amorphous SiO2 with 4.1 OH per nm², etch step (*O)3Si(OH) + H2O(g) + H2O(g) → (*O)2Si(OH)2 + *OH + H2O(g) (H2O breaking the Si-O back bond, with a second H2O as the proton's relay), at the Si that starts bonded to O at 1.60, O at 1.63, O at 1.64 and O at 1.64 Å, whose 1.64 Å bond breaks, 1.45 nm² cell
functional: RPBE//r2SCAN+rVV10
remark: not checked against measurements; a better way to the gas may need less; one patch of a glass that a learned potential made; one site of one small amorphous model; the surface is metastable, as it has a lower form
desorption energy of the gas-phase product: 0.18 eV